KAgZn₂F₆ in P4/mmm was studied in PBE0, where its calculated direct band gap equals 5.707 eV.

Within r2SCAN, diplatinum silicide in I4/mmm (+3.6% equibiaxial strain in (100), other strain components zero) is found to have a DOS within ~0.2 eV of E_F of 0.244 states/eV per atom, an average Fermi velocity of 11.09 10⁵ m/s, an E(ε) − E(0) of 53.39 meV per atom and a half-trace of the in-plane stress tensor (compression negative) of 13.93 GPa.

Within PBEsol, Fe₂CrCSn in P4/mmm (+2% (001) biaxial strain) is found to have a DOS within ~0.2 eV of E_F of 0.773 states/eV per atom, a degree of spin polarisation around E_F of -26.58 %, a largest on-site spin moment of 1.440 μB, a m_L (most magnetic element) of 0.025 μB, an E(ε) − E(0) of 8.316 meV per atom and a half-trace of the in-plane stress tensor (compression negative) of 6.813 GPa.

Cr2TaZrC4 in P2/m was studied in PBEsol+DMFT (remark: not the ground state), where its calculated VBM–CBM gap equals 0.00 eV.

palladosilicide (dipalladium silicide) was studied in rev-vdW-DF2, where its calculated VBM–CBM gap equals 0.00 eV. In the lab, it shows a band gap of 0 eV (a metal, no gap).

InB3P3As in Cm (+1% biaxial strain in the (001) plane) was studied in HSE06, where its calculated VBM–CBM gap equals 0.69 eV.

Within PET-MAD-S 1.6 (machine-learned potential), Mo₂GaC in R3̄m is found to have an enthalpy of formation of -0.08 eV/atom.

silver tetrathioarsenate in Pmn2₁ was studied in r2SCAN, where its electron effective mass equals 0.17 mₑ.

Pb₂Zn₃STe₄ in R3m (keeping the Cd₂Zn₃STe₄ lattice) was studied in r2SCAN, where its calculated direct band gap equals 0.840 eV.

Within PBEsol+DMFT, Ta2NbW5 in Fmmm is found to have a largest long-lived d-shell local moment in the paramagnetic state of 0.000 μB, an instantaneous d-shell moment (maximum over sites) of 1.695 μB and a quasiparticle mass renormalization of 1.008.

Within MACE-MPA-0 (machine-learned potential), BaSr₃Ti₄O₁₂ in Amm2 (remark: without LO-TO splitting) is found to have a top zone-centre optical mode of 801 1/cm.

Within r2SCAN, Sn₂GePb in I4̄2d is found to have an enthalpy of formation of 0.09 eV/atom.